First-principles data

PBE predicts that Hf4CP3 (Pmmm) has an enthalpy of formation of -1.10 eV per atom.

PBE+D3(BJ) predicts that AlIn7P8 (P-6m2) has an enthalpy of formation of 0.28 eV per atom.

MACE-MPA-0 (machine-learned potential) predicts that ordered Al0.4Ga0.6P (R3m) has an enthalpy of formation of -0.51 eV per atom.

WC gives ZrHf2CN (R3m) (remark: doubtful: it includes the strain energy of another functional's geometry) an enthalpy of formation of -1.16 eV per atom.

PBEsol predicts that PbK2IF6 (Fm-3m) has an enthalpy of formation of -1.93 eV per atom.

PET-MAD-S 1.6 (machine-learned potential) predicts that ordered Hf0.75Ti0.25N (Cmmm) has an enthalpy of formation of -1.92 eV per atom.

PBEsol gives YSc2Al3N6 (C2/m) an enthalpy of formation of -1.53 eV per atom.

PET-OMAD-S (machine-learned potential) gives ordered Ta0.375Nb0.625N (Imm2) an enthalpy of formation of -1.32 eV per atom.

r2SCAN predicts that PdCa4O6 (R-3c) has an enthalpy of formation of -2.57 eV per atom.

PBEsol predicts that ordered MgS0.25Se0.5Te0.25 (P3m1) has an enthalpy of formation of -1.14 eV per atom.

MACE-MPA-0 (machine-learned potential) gives ordered Cd0.8Zn0.2Te (Imm2) an enthalpy of formation of -0.49 eV per atom.

PBE+U gives Cd4Pd2Gd (P42/mnm) an enthalpy of formation of -0.40 eV per atom.

SevenNet-0 (machine-learned potential) predicts that Sn3S2Se (I4/mmm) has an enthalpy of formation of -0.41 eV per atom.

r2SCAN+D3(BJ) gives Al2ScLaO6 (P21/c) (remark: doubtful: it includes the strain energy of another functional's geometry) an enthalpy of formation of -3.40 eV per atom.

LAK gives MoHfN2 (P-6m2) an enthalpy of formation of -0.96 eV per atom.

TPSS gives NbTiSi2 (Pmm2) (remark: doubtful: it includes the strain energy of another functional's geometry) an enthalpy of formation of -0.50 eV per atom.